When triclinic Nb2ZrCl6 (010) (space group #2) is calculated with r2SCAN+rVV10, the surface energy is 0.20 J/m².